DFT results

formula & symmetry & case & theory & remark & result & expt. \\
\hline
Co4NiAl3 & Cmmm, No. 65 & - & DFT (LDA) & doubtful: it includes the strain energy of another functional's geometry & formation energy -0.44 eV/atom & - \\
MgZr4Se8 & C2/m & Te substituting for Se (site 1 of 3), 1 in 16 & DFT-PBEsol & - & substitution energy 0.82 eV & - \\
Y4Ag3Zn & P4/mmm & - & PET-OMat-S (machine-learned potential) & - & volume 23.8 Å³/atom & - \\
Ti4Ni2O & Fd-3m, No. 227 & Mn_Ti center (16-fold site), 1 in 16 & DFT (r2SCAN) & - & density of states within about 0.4 eV of the Fermi level 0.753 states/eV per atom; spin polarisation near the Fermi level 13.33 %; net spin moment of the cell 12.8 μB; largest spin moment on one atom 3.819 μB & - \\
AgGaS2 & Pna21 & - & DFT (r2SCAN) & - & formation energy -0.65 eV/atom & AgGaS2 (I-42d): formation enthalpy -302.8 kJ/mol (298 K, EMF) \\
MgZn4Se4Te & Imm2 & (010) surface, 8.2 Å film & SevenNet-0 (machine-learned potential) & - & surface energy 0.32 J/m2 & - \\
Au7Ag3 & C2/m, No. 12 & Cd_Ag center (next to 2 Ag and 10 Au), 16.7% Cd & DFT-PBEsol & doubtful: the k-mesh, or the interpolation on it, may be too coarse & density of states within about 0.4 eV of the Fermi level 0.262 states/eV per atom & - \\
BaSrSiO4 & P21/m, No. 11 & neutral V_O center (site 1 of 3), 28-atom cell & DFT-PBEsol & - & computed widest gap near the Fermi level 2.775 eV; computed gap between filled and empty levels 2.775 eV & - \\
La2CuIn7 & P4mm, No. 99 & Pd_Cu center, 1 in 4 & DFT (r2SCAN) & - & density of states within about 0.4 eV of the Fermi level 0.374 states/eV per atom & - \\
FeNi3B2 & C2, No. 5 & neutral V_Ni center (next to 4 B, 4 Fe and 7 Ni), 36-atom cell & DFT-PBEsol & - & mean outward shift of the defect site's first shell of neighbours -0.043 Å; largest shift of a host atom 0.256 Å & - \\
Ag2NiCr2Se6 & C2/m, No. 12 & - & optB88-vdW & - & density of states within about 0.4 eV of the Fermi level 0.350 states/eV per atom; largest spin moment on one atom 2.852 μB & - \\
WSTe & - & Sb substituting for Te in a sheet, 1 in 12 & PET-OMat-S (machine-learned potential) & - & substitution energy 0.72 eV & - \\
YPd2Si2 & - & (100)-cut slab, about 8 Å thick & DFT-PBEsol & - & lattice constant a 4.094 Å; lattice constant b 9.916 Å; mean distance to the nearest neighbour 2.499 Å; height between the outermost atoms 6.408 Å & - \\
Ni2Ge & P-62m & neutral Ge vacancy (site 1 of 2), 27-atom cell, Ge-rich & PET-MAD-S 1.6 (machine-learned potential) & - & formation energy 2.12 eV & - \\
AgS2 & Pa-3, No. 205 & (001) surface plane, 6.1 Å film & BEEF-vdW & - & density of states within about 0.2 eV of the Fermi level 0.813 states/eV per atom & - \\
CuGaOS & P21/c, No. 14 & (001) surface plane, 8.8 Å film & HLE16 & - & ionization energy 6.78 eV & - \\
FeCo2 & R3m, No. 160 & - & DFT (r2SCAN) & - & density of states within about 0.4 eV of the Fermi level 0.782 states/eV per atom; spin polarisation near the Fermi level -69.47 %; largest spin moment on one atom 3.035 μB & - \\
YBO2Se & Cmc21, No. 36 & - & DFT-PBEsol & doubtful & hole mass (harmonic mean over directions) 0.670 m_e & - \\
Cs2BaCd2O4 & C2/m, No. 12 & (010) surface plane, 4.0 Å film & SCAN+rVV10 & - & electron affinity 1.18 eV & - \\
EuAu2Ge2 & I4/mmm, No. 139 & - & PET-OMat-S (machine-learned potential) & - & volume 21.5 Å³/atom & - \\
Fe5CoGe6 & P2/m, No. 10 & Si_Ge center (next to 2 Co and 4 Fe), 1 in 12 & DFT (r2SCAN) & doubtful & lattice constant a 5.008 Å; lattice constant b 4.015 Å; lattice constant c 8.451 Å; mean distance from the doped site to its 6 nearest neighbours 2.426 Å; change in volume per atom -1.058 % & - \\
ScPt3Ga3 & R-3, No. 148 & - & DFT-PBEsol & - & elastic constant C33 234.9 GPa; elastic constant C44 62.52 GPa; Poisson's ratio (Hill average) 0.321; longitudinal speed of sound in a polycrystal 4.466 km/s; transverse speed of sound in a polycrystal 2.291 km/s; elastic Debye temperature 301.6 K & - \\
W3Se2 & I4/mmm, No. 139 & - & r2SCAN+rVV10 & - & density of states within about 0.4 eV of the Fermi level 0.676 states/eV per atom & - \\
Cd2Hg2SeTe3 & Pmm2, No. 25 & neutral V_Te center (site 1 of 2), 32-atom cell & hybrid DFT (HSE06) & - & mean outward shift of the defect site's first shell of neighbours -0.092 Å; largest shift of a host atom 0.906 Å & - \\
LiCaGaN2 & P21/c, No. 14 & - & HSE12 & - & computed widest gap near the Fermi level 3.909 eV; computed gap between filled and empty levels 3.909 eV & - \\
Sc2NbSi2 & P4/mbm & (101) surface, 13.0 Å film & r2SCAN+SOC & - & computed band gap 0.00 eV & - \\
Pb3SnSe4 & I4/mmm, No. 139 & (100) surface plane, 6.1 Å film & HISS & - & ionization energy 4.71 eV & - \\
SnGeSe2 & - & Bi_Se center (next to 2 Ge and 1 Sn) in a sheet, 1 in 16 & hybrid DFT (HSE06) & doubtful: it relaxed to a cell whose proportions differ from the given one's by over 8% & work function 4.08 eV & - \\
Hf3AuN & Pm-3m, No. 221 & neutral V_Au center, 40-atom cell, from the pure elements & r2SCAN+D3(BJ)-ATM & - & formation energy 4.68 eV & - \\
ScHfPt4Si2 & Amm2, No. 38 & neutral Si_Pt center (site 1 of 2), 32-atom cell, from the pure elements & r2SCAN+SOC & doubtful: it includes the strain energy of another functional's geometry & formation energy 2.08 eV & - \\
BeCdSSe & P3m1, No. 156 & neutral Be_Cd center, 36-atom cell & DD-RSH-CAM & - & computed widest gap near the Fermi level 2.591 eV; computed gap between filled and empty levels 2.591 eV & - \\
Ga8As3Sb5 & Amm2, No. 38 & neutral Ga_As center (site 2 of 2), 32-atom cell, from the pure elements & r2SCAN+D3(BJ) & - & formation energy 1.73 eV & - \\